Calculated properties

At the r2SCAN level, Al3GaSc4 (R-3m, rhombohedral) shows a plasma frequency of 3.52 eV, a rms Fermi velocity of 4.96 ×10⁵ m/s, a resistivity times mean free path of 21.5 ×10⁻¹⁶ Ω m², a lowest plasma frequency of 3.49 eV, a highest plasma frequency of 3.53 eV and a resistivity times mean free path along best axis of 21.4 ×10⁻¹⁶ Ω m². At the r2SCAN level, Zr4SiN2 (Cmcm, orthorhombic) shows a plasma frequency of 2.87 eV, a rms Fermi velocity of 3.40 ×10⁵ m/s, a resistivity times mean free path of 21.9 ×10⁻¹⁶ Ω m², a lowest plasma frequency of 2.06 eV, a highest plasma frequency of 3.52 eV and a resistivity times mean free path along best axis of 15.4 ×10⁻¹⁶ Ω m². At the r2SCAN level, CuTiGe2 (P4/nmm, tetragonal) shows a plasma frequency of 4.23 eV, a rms Fermi velocity of 4.47 ×10⁵ m/s, a resistivity times mean free path of 13.3 ×10⁻¹⁶ Ω m², a lowest plasma frequency of 3.53 eV, a highest plasma frequency of 4.54 eV and a resistivity times mean free path along best axis of 11.9 ×10⁻¹⁶ Ω m². At the r2SCAN level, W5Ge3 (I4/mcm, tetragonal) shows a plasma frequency of 3.28 eV, a rms Fermi velocity of 3.50 ×10⁵ m/s, a resistivity times mean free path of 17.2 ×10⁻¹⁶ Ω m², a lowest plasma frequency of 3.19 eV, a highest plasma frequency of 3.32 eV and a resistivity times mean free path along best axis of 16.9 ×10⁻¹⁶ Ω m². At the r2SCAN level, RhIrGa4 (I41/amd) shows a plasma frequency of 7.01 eV, a rms Fermi velocity of 8.17 ×10⁵ m/s, a resistivity times mean free path of 9.02 ×10⁻¹⁶ Ω m², a lowest plasma frequency of 7.00 eV, a highest plasma frequency of 7.01 eV and a resistivity times mean free path along best axis of 9.00 ×10⁻¹⁶ Ω m². At the r2SCAN level, Fe8TaSc3 (R3m, rhombohedral) shows a plasma frequency of 2.57 eV, a rms Fermi velocity of 3.11 ×10⁵ m/s, a resistivity times mean free path of 25.9 ×10⁻¹⁶ Ω m², a lowest plasma frequency of 2.46 eV, a highest plasma frequency of 2.62 eV and a resistivity times mean free path along best axis of 25.1 ×10⁻¹⁶ Ω m². According to r2SCAN, CoY3Si2 (Pnma, orthorhombic) has a plasma frequency of 1.68 eV, a rms Fermi velocity of 2.17 ×10⁵ m/s, a resistivity times mean free path of 40.3 ×10⁻¹⁶ Ω m², a lowest plasma frequency of 0.91 eV, a highest plasma frequency of 2.48 eV and a resistivity times mean free path along best axis of 20.0 ×10⁻¹⁶ Ω m². At the r2SCAN level, SnTi2Hf (Cmcm, orthorhombic) shows a plasma frequency of 1.55 eV, a rms Fermi velocity of 2.19 ×10⁵ m/s, a resistivity times mean free path of 47.6 ×10⁻¹⁶ Ω m², a lowest plasma frequency of 1.14 eV, a highest plasma frequency of 1.81 eV and a resistivity times mean free path along best axis of 36.5 ×10⁻¹⁶ Ω m². At the r2SCAN level, Pd4IrY5 (P4/mmm, tetragonal) shows a plasma frequency of 5.56 eV, a rms Fermi velocity of 6.74 ×10⁵ m/s, a resistivity times mean free path of 11.1 ×10⁻¹⁶ Ω m², a lowest plasma frequency of 5.20 eV, a highest plasma frequency of 5.74 eV and a resistivity times mean free path along best axis of 10.1 ×10⁻¹⁶ Ω m². According to r2SCAN, ZnPtRhTi (I-4m2, tetragonal) has a plasma frequency of 4.90 eV, a rms Fermi velocity of 6.40 ×10⁵ m/s, a resistivity times mean free path of 13.4 ×10⁻¹⁶ Ω m², a lowest plasma frequency of 2.53 eV, a highest plasma frequency of 7.70 eV and a resistivity times mean free path along best axis of 5.54 ×10⁻¹⁶ Ω m². According to r²SCAN+rVV10, SnLa8As5 (I-4, tetragonal) has a plasma frequency of 1.75 eV, a rms Fermi velocity of 2.04 ×10⁵ m/s, a resistivity times mean free path of 34.7 ×10⁻¹⁶ Ω m², a lowest plasma frequency of 1.59 eV, a highest plasma frequency of 1.83 eV and a resistivity times mean free path along best axis of 31.6 ×10⁻¹⁶ Ω m². At the r2SCAN level, RhFe3 (Fm-3m, cubic) shows a plasma frequency of 5.57 eV, a rms Fermi velocity of 7.23 ×10⁵ m/s, a resistivity times mean free path of 13.1 ×10⁻¹⁶ Ω m² and a spin polarisation of current of 47 %. At the r2SCAN level, Co10HfSc (Pmmm, orthorhombic) shows a plasma frequency of 4.02 eV, a rms Fermi velocity of 3.09 ×10⁵ m/s, a resistivity times mean free path of 12.3 ×10⁻¹⁶ Ω m², a lowest plasma frequency of 3.66 eV, a highest plasma frequency of 4.61 eV and a resistivity times mean free path along best axis of 11.2 ×10⁻¹⁶ Ω m². According to r2SCAN, Pt2NiCr (P4/mmm, tetragonal) has a plasma frequency of 5.19 eV, a rms Fermi velocity of 4.39 ×10⁵ m/s, a resistivity times mean free path of 8.70 ×10⁻¹⁶ Ω m², a lowest plasma frequency of 5.16 eV, a highest plasma frequency of 5.20 eV and a resistivity times mean free path along best axis of 8.63 ×10⁻¹⁶ Ω m². According to r2SCAN, RhZr2Ge2 (C2/m, monoclinic) has a plasma frequency of 2.84 eV, a rms Fermi velocity of 3.71 ×10⁵ m/s, a resistivity times mean free path of 24.0 ×10⁻¹⁶ Ω m², a lowest plasma frequency of 2.52 eV, a highest plasma frequency of 3.33 eV and a resistivity times mean free path along best axis of 18.5 ×10⁻¹⁶ Ω m². At the r²SCAN+rVV10 level, SrCaY2Te4 (P2/m) shows a plasma frequency of 3.86 eV, a rms Fermi velocity of 6.52 ×10⁵ m/s, a resistivity times mean free path of 22.4 ×10⁻¹⁶ Ω m², a lowest plasma frequency of 3.16 eV, a highest plasma frequency of 4.22 eV and a resistivity times mean free path along best axis of 19.1 ×10⁻¹⁶ Ω m². According to r2SCAN, ZnPtIrHf (I-4m2, tetragonal) has a plasma frequency of 5.75 eV, a rms Fermi velocity of 8.68 ×10⁵ m/s, a resistivity times mean free path of 13.1 ×10⁻¹⁶ Ω m², a lowest plasma frequency of 3.48 eV, a highest plasma frequency of 8.66 eV and a resistivity times mean free path along best axis of 5.93 ×10⁻¹⁶ Ω m². At the r2SCAN level, AuCu4Ca (F-43m, cubic) shows a plasma frequency of 5.39 eV, a rms Fermi velocity of 6.08 ×10⁵ m/s and a resistivity times mean free path of 12.1 ×10⁻¹⁶ Ω m². At the r2SCAN level, VCrFeSi (F-43m) shows a plasma frequency of 2.86 eV, a rms Fermi velocity of 2.60 ×10⁵ m/s, a resistivity times mean free path of 17.2 ×10⁻¹⁶ Ω m² and a spin polarisation of current of -100 %. According to r2SCAN, Zn6Au12Ge (R-3, rhombohedral) has a plasma frequency of 5.53 eV, a rms Fermi velocity of 8.55 ×10⁵ m/s, a resistivity times mean free path of 14.5 ×10⁻¹⁶ Ω m², a lowest plasma frequency of 5.14 eV, a highest plasma frequency of 6.23 eV and a resistivity times mean free path along best axis of 12.0 ×10⁻¹⁶ Ω m². At the r2SCAN level, C15 Ni2Pr shows a plasma frequency of 3.37 eV, a rms Fermi velocity of 4.15 ×10⁵ m/s and a resistivity times mean free path of 18.7 ×10⁻¹⁶ Ω m². At the r2SCAN level, MoNb3 (P4/mmm, tetragonal) shows a plasma frequency of 8.44 eV, a rms Fermi velocity of 6.41 ×10⁵ m/s, a resistivity times mean free path of 4.92 ×10⁻¹⁶ Ω m², a lowest plasma frequency of 8.36 eV, a highest plasma frequency of 8.61 eV and a resistivity times mean free path along best axis of 4.85 ×10⁻¹⁶ Ω m². At the r2SCAN level, InNi2S3 (P-3m1, trigonal) shows a plasma frequency of 1.62 eV, a rms Fermi velocity of 2.79 ×10⁵ m/s, a resistivity times mean free path of 57.0 ×10⁻¹⁶ Ω m², a lowest plasma frequency of 1.56 eV, a highest plasma frequency of 1.72 eV and a resistivity times mean free path along best axis of 55.5 ×10⁻¹⁶ Ω m². According to r2SCAN, Pt4Ca2P3 (I-4m2, tetragonal) has a plasma frequency of 2.94 eV, a rms Fermi velocity of 3.02 ×10⁵ m/s, a resistivity times mean free path of 20.4 ×10⁻¹⁶ Ω m², a lowest plasma frequency of 1.94 eV, a highest plasma frequency of 3.33 eV and a resistivity times mean free path along best axis of 15.9 ×10⁻¹⁶ Ω m². At the r2SCAN level, MnFe3Si8 (P4/mmm) shows a plasma frequency of 2.07 eV, a rms Fermi velocity of 2.55 ×10⁵ m/s, a resistivity times mean free path of 38.6 ×10⁻¹⁶ Ω m², a lowest plasma frequency of 1.71 eV, a highest plasma frequency of 2.23 eV and a resistivity times mean free path along best axis of 33.3 ×10⁻¹⁶ Ω m². According to r2SCAN, In3RuLa2 (P6_3/mmc, hexagonal) has a plasma frequency of 2.50 eV, a rms Fermi velocity of 4.51 ×10⁵ m/s, a resistivity times mean free path of 37.2 ×10⁻¹⁶ Ω m², a lowest plasma frequency of 1.98 eV, a highest plasma frequency of 2.72 eV and a resistivity times mean free path along best axis of 32.9 ×10⁻¹⁶ Ω m². According to r2SCAN, Al3ZnNb12 (Pmmm, orthorhombic) has a plasma frequency of 3.49 eV, a rms Fermi velocity of 2.53 ×10⁵ m/s, a resistivity times mean free path of 11.2 ×10⁻¹⁶ Ω m², a lowest plasma frequency of 3.45 eV, a highest plasma frequency of 3.57 eV and a resistivity times mean free path along best axis of 11.0 ×10⁻¹⁶ Ω m². According to r2SCAN, LaPd4In8 (I4/mmm) has a plasma frequency of 4.32 eV, a rms Fermi velocity of 6.70 ×10⁵ m/s, a resistivity times mean free path of 19.1 ×10⁻¹⁶ Ω m², a lowest plasma frequency of 4.12 eV, a highest plasma frequency of 4.42 eV and a resistivity times mean free path along best axis of 18.6 ×10⁻¹⁶ Ω m². According to r²SCAN+U, TlNp2F8 (C2/m) has a plasma frequency of 0.28 eV, a rms Fermi velocity of 0.24 ×10⁵ m/s, a resistivity times mean free path of 161 ×10⁻¹⁶ Ω m², a lowest plasma frequency of 0.19 eV, a highest plasma frequency of 0.32 eV and a resistivity times mean free path along best axis of 124 ×10⁻¹⁶ Ω m². At the r2SCAN level, PdRh2RuLa8 (P2/m, monoclinic) shows a plasma frequency of 2.46 eV, a rms Fermi velocity of 2.92 ×10⁵ m/s, a resistivity times mean free path of 25.6 ×10⁻¹⁶ Ω m², a lowest plasma frequency of 2.37 eV, a highest plasma frequency of 2.58 eV and a resistivity times mean free path along best axis of 23.3 ×10⁻¹⁶ Ω m². At the r2SCAN level, Ir3Rh2Nb3 (Immm, orthorhombic) shows a plasma frequency of 4.15 eV, a rms Fermi velocity of 3.72 ×10⁵ m/s, a resistivity times mean free path of 12.1 ×10⁻¹⁶ Ω m², a lowest plasma frequency of 3.49 eV, a highest plasma frequency of 4.78 eV and a resistivity times mean free path along best axis of 9.34 ×10⁻¹⁶ Ω m². According to r2SCAN, Cu2Zr3Hf (P4/mmm, tetragonal) has a plasma frequency of 3.59 eV, a rms Fermi velocity of 3.36 ×10⁵ m/s, a resistivity times mean free path of 13.9 ×10⁻¹⁶ Ω m², a lowest plasma frequency of 3.12 eV, a highest plasma frequency of 3.80 eV and a resistivity times mean free path along best axis of 12.0 ×10⁻¹⁶ Ω m².